DFT results

According to DFT-PBEsol, LuAlSi (space group Cmcm) (remark: not checked against measurements) has a (ħω_p,a)² of 27.3 eV², a bb component of the squared intraband plasma frequency, (ħω_p,bb)² of 11.4 eV² and a (ħω_p,c)² of 19.3 eV².
At the r2SCAN + spin-orbit coupling level, Nb5B6 (space group Cmmm) (with the a axis shorter than b) (remark: not checked against measurements) shows a (ħω_p,a)² of 27.2 eV², a bb component of the squared intraband plasma frequency, (ħω_p,bb)² of 25.5 eV² and a (ħω_p,c)² of 22.5 eV².
At the RPBE level, D1a WNi4 (remark: not checked against measurements) shows a (ħω_p,a)² of 7.63 eV² and a (ħω_p,c)² of 13.8 eV².
According to r2SCAN + spin-orbit coupling, MoPt2-type WPt2 (remark: not checked against measurements) has a (ħω_p,a)² of 63.1 eV², a bb component of the squared intraband plasma frequency, (ħω_p,bb)² of 23.7 eV² and a (ħω_p,c)² of 12.0 eV².